Simulation summary

EAM (force field) gives Ti5MoCo4 (space group P4/mmm) (+0.75% biaxial strain in the (110) plane) a volume of 14.9 Å³ per atom.